First-principles data

A sheet of SnZrSe4 was studied in DFT-PBEsol, where its average nearest-neighbor distance equals 2.685 angstrom, its thickness excluding van der Waals radii equals 3.199 angstrom, its cell length a equals 3.716 angstrom, its length of lattice vector b equals 6.685 angstrom and its ⟨d⟩ from the Zr site to its 6 NNs equals 2.688 angstrom.

Within PET-MAD-S 1.6 (machine-learned potential), ordered Cs0.5Na0.5Cl in Cmcm is found to have a bulk modulus K of 20 GPa.

ordered Mg0.25Zn0.75O in P3m1 (uniaxial strain ∥ [0001]: -2%) was studied in DFT-PBE, where its strain energy per atom equals 2.044 meV per atom and its uniaxial stress σ (positive in tension) equals -2.464 GPa.

Within DFT-PBEsol, Y2Sc2GaN5 in R3m is found to have a hole conductivity effective mass (directional harmonic mean) of 0.586 m_0.

Within DFT-HSE06, Mn2OTe in P-6m2 is found to have a maximum local spin moment of 4.331 μ_B.

ZrNbN2 in P4/mmm (uniaxial strain ∥ [001]: -1%) was studied in DFT-PBEsol, where its cell length a equals 3.162 angstrom, its length of lattice vector c equals 4.425 angstrom, its ρ_calc equals 7.963 g cm⁻³, its average nearest-neighbor distance equals 2.213 angstrom, its d_min(Zr–first shell) equals 2.213 angstrom and its maximum first-shell bond length around zirconium equals 2.236 angstrom.

fcc Ni was studied in optB88-vdW, where its total magnetic moment per atom equals 0.59 Bohr magnetons per atom. In experiments on Ni (Fm-3m), the saturation moment per atom is 0.6 μB (fcc).

Within DFT-PBE, CuFeP in P-62m (4 GPa) is found to have a cell length a of 5.956 angstrom, a length of lattice vector c of 3.424 angstrom, a ρ_calc of 7.122 g cm⁻³, an average nearest-neighbor distance of 2.289 angstrom, a d_min(P–first shell) of 2.238 angstrom and a maximum first-shell bond length around phosphorus of 2.502 angstrom.

Within MACE-MPA-0+D3(BJ) (machine-learned potential), double perovskite MgLa2TiO6 (uniaxial strain ∥ [100]: +2%) is found to have a strain energy per atom of 3.373 meV per atom and a uniaxial stress σ (positive in tension) of 4.482 GPa.

Within SevenNet-0 (machine-learned potential), SnMoS4 in Imma is found to have a bulk modulus K of 28 GPa.

Within DFT-PBE, ReMoO6 in P21/m (on the lattice of WMoO6) is found to have a calculated E_gap of 0.00 eV.

Within DFT-PBEsol, ordered PdGe0.5Si0.5 in P2_1 ((100) biaxial strain, ε = -1.5%) (remark: doubtful) is found to have a strain energy per atom of 3.014 meV per atom.

ScIn2GaO6 in R3 was studied in DFT-PBE, where its hole conductivity effective mass (directional harmonic mean) equals 2.040 m_0, its Voigt–Reuss–Hill shear modulus equals 66.54 GPa, its Hill-averaged Young's modulus equals 175.8 GPa, its elastic modulus C11 equals 282.3 GPa and its elastic modulus C12 equals 140.9 GPa.

Within rev-vdW-DF2, WVSe2Te2 in P-6m2 (on the lattice of WMoSe2Te2) is found to have a total magnetic moment per atom of 0.14 Bohr magnetons per atom.

CuRh2P2I2 in F-43m was studied in MACE-MPA-0 (machine-learned potential) (remark: without LO-TO splitting), where its highest-frequency Γ mode without LO–TO splitting equals 305 cm⁻¹.

Within DFT-PBE, Cs2Pt3S2Se2 in Fmm2 ((001) biaxial strain, ε = +2%) is found to have an atomic volume of 31.1 Å3/atom.